DFT results

Calculations on monoclinic BaTiO3 (barium metatitanate) (No. 11) with r²SCAN yield a mean distance from the Ba site to its 5 nearest neighbours of 2.659 Å.